DFT results

formula, space group, system, method, result
monoclinic MgHg3RhNi, "C2/m, No. 12", under 4 GPa, PBEsol, lowest q = 0 optical phonon frequency ν_opt (minus sign if imaginary) 14.25 cm⁻¹
O1-NiO2, -, -, LDA, lowest q = 0 optical phonon frequency ν_opt (minus sign if imaginary) 514.0 cm⁻¹
hexagonal LiHfNO, "P-6m2, No. 187", -, PET-MAD-S 1.6 (machine-learned potential), lowest q = 0 optical phonon frequency ν_opt (minus sign if imaginary) 264.6 cm⁻¹; Tr(κ_L)/3 at 300 K 36.97 W/mK; κ_lat ⊥ c at 300 K 29.64 W/mK; lattice thermal conductivity parallel to c (300 K) 51.62 W/mK; lattice thermal conductivity (κ_xx + κ_yy + κ_zz)/3 at 300 K with one isotope per element 37.33 W/mK
monoclinic Cu2ZnGeS3Te, "Cm, No. 8", sheared by +4.5% between the [001] and [010] axes, SevenNet-l3i5+D3(BJ) (machine-learned potential), lowest q = 0 optical phonon frequency ν_opt (minus sign if imaginary) 59.98 cm⁻¹
tetragonal W4CuGa, "I422, No. 97", -, PBEsol, lowest q = 0 optical phonon frequency ν_opt (minus sign if imaginary) 70.84 cm⁻¹
orthorhombic Ti3TaNb2W3Al3, "Imm2, No. 44", "biaxially strained by +2% in the (001) plane, cell otherwise fixed", PET-OMat-S+D3(BJ) (machine-learned potential), lowest q = 0 optical phonon frequency ν_opt (minus sign if imaginary) 65.13 cm⁻¹
rhombohedral CsInS2, "R-3m, No. 166", -, vdW-DF2, lowest q = 0 optical phonon frequency ν_opt (minus sign if imaginary) 55.25 cm⁻¹
tetragonal SrNiSi, "P4/nmm, No. 129", -, PET-OMat-S (machine-learned potential), lowest q = 0 optical phonon frequency ν_opt (minus sign if imaginary) 96.37 cm⁻¹
GaIn4As3Sb2, R3m, -, PBEsol, lowest q = 0 optical phonon frequency ν_opt (minus sign if imaginary) 26.48 cm⁻¹
cubic Li3SbS4, "P-43m, No. 215", "biaxial ε_∥ = +0.5%, (001) plane", PBEsol, lowest q = 0 optical phonon frequency ν_opt (minus sign if imaginary) 113.3 cm⁻¹
rhombohedral Ta4Cr, "R-3m, No. 166", constrained to the V4Cr lattice, r2SCAN, lowest q = 0 optical phonon frequency ν_opt (minus sign if imaginary) 175.1 cm⁻¹
tetragonal SrBrI, "P4/nmm, No. 129", -, PBEsol, lowest q = 0 optical phonon frequency ν_opt (minus sign if imaginary) 36.75 cm⁻¹; one-third of the trace of the high-frequency dielectric tensor 4.271; zero-frequency electronic refractive index (directional average) 2.067; extraordinary minus ordinary refractive index 0.009